r²SCAN+rVV10 run on C16H19ClO2S (P-1) finished: energy offset between the first and second valence bands = 0.00 eV
r²SCAN run on Pb7Br2F12 (P-6) finished: energy offset between the first and second valence bands = 0.00 eV
r²SCAN+rVV10 run on BaSr5S6 (C2/m) finished: energy offset between the first and second valence bands = 0.00 eV
r²SCAN+rVV10 run on Pa1 S6 Sn2 Tl3 (C2/m) finished: energy offset between the first and second valence bands = 0.13 eV
r²SCAN run on Bi1 K1 O12 P4 (P21) finished: energy offset between the first and second valence bands = 0.02 eV
r²SCAN run on Ba4 Ce3 O10 (I4/mmm) finished: energy offset between the first and second valence bands = 0.00 eV
r²SCAN+rVV10 run on C12H9BrClN3O4 (P-1) finished: energy offset between the first and second valence bands = 0.00 eV
r²SCAN run on TlSrIO6 (P312) finished: energy offset between the first and second valence bands = 0.00 eV
r²SCAN run on O4 Y2 Zn1 (Fd-3m) finished: energy offset between the first and second valence bands = 0.00 eV
r²SCAN+rVV10 run on As4 Ba2 Pa1 Sc1 (P2/m) finished: energy offset between the first and second valence bands = 0.33 eV
r²SCAN run on As1 Cd1 (Pbca) finished: energy offset between the first and second valence bands = 0.00 eV
r²SCAN run on Ba2PdPtO6 (P-3m1) finished: energy offset between the first and second valence bands = 0.00 eV
r²SCAN+rVV10 run on Ca1 Cs2 Sb2 Sr1 (P-4m2) finished: energy offset between the first and second valence bands = 0.00 eV
r²SCAN+rVV10 run on Ba2 Br2 Te1 (P-3m1) finished: energy offset between the first and second valence bands = 0.00 eV
r²SCAN run on potassium calcium carbonate fluoride (KCa(CO3)F) (P-6m2) finished: energy offset between the first and second valence bands = 1.33 eV
r²SCAN run on BaLuSi4N7 (P63mc) finished: energy offset between the first and second valence bands = 0.31 eV